Computed values

Calculations on tetragonal tin(101) deposited on cubic rubidium hexachloroplatinate (111) with r²SCAN+rVV10 yield a shortest distance across the interface of 3.00 Å and a dipole-induced potential shift at the interface of -0.70 eV.

With r²SCAN+rVV10, we obtain for the Al$_4$CO$_4$(010) [Cmc2$_1$]/CrN(100) [Fm$\bar{3}$m] interface a separation work of 1.10 J/m^2, a shortest distance across the interface of 1.90 Å and a dipole-induced potential shift at the interface of 0.66 eV.

With r2SCAN, we obtain for MgAg deposited on diamond(111) an interface energy E$_{int}$ of 3.22 J/m^2.

Calculations on a SnSe$_2$(0001) [P$\bar{3}$m1]/OsP$_2$(010) [Pnnm] heterostructure with r²SCAN+rVV10 with HSE06 band edges yield a ΔE$_v$ (film relative to the substrate) of 0.22 eV and a ΔE$_c$ (film relative to the substrate) of 0.11 eV.

Calculations on Os(0001) on LaScO3(100) (orthorhombic perovskite structure) with r²SCAN+rVV10 with HSE06 band edges yield a Φ$_{Bn}$ of 2.84 eV.

Calculations on an InSb(110) [F$\bar{4}$3m]/TiO$_2$(110) [P4$_2$/mnm] heterostructure with r²SCAN+rVV10 with HSE06 band edges yield a ΔE$_v$ (film relative to the substrate) of 2.98 eV.

With r2SCAN, we obtain for gallium replacing germanium or silicon at the interface of PtSi(110) on Si$_{0.5}$Ge$_{0.5}$(111) (1.25×10¹⁴ per cm²) (remark: an idealized interface; this method failed its lab check) an E(Ge site, bulk Si$_{0.5}$Ge$_{0.5}$) − E(main interface site) of 0.78 eV, an E(Si site, bulk Si$_{0.5}$Ge$_{0.5}$) − E(main interface site) of 0.75 eV, an energy at the Si site in the sixth atomic layer of Si$_{0.5}$Ge$_{0.5}$ relative to the main interface site of 0.74 eV, an E(Si site, Si$_{0.5}$Ge$_{0.5}$ atomic layer 3) − E(main interface site) of 0.67 eV, a total energy with the impurity replacing Ge in the first atomic layer of Si$_{0.5}$Ge$_{0.5}$ minus that with it at the main interface site of 0.71 eV and an E(Si site, PtSi atomic layer 3) − E(main interface site) of 0.07 eV.

With r²SCAN+rVV10, we obtain for the MgO(100) [Fm$\bar{3}$m]/IrO$_2$(110) [P4$_2$/mnm] interface (remark: this method missed its lab check) a static relative permittivity of the film normal to the interface of 9.84.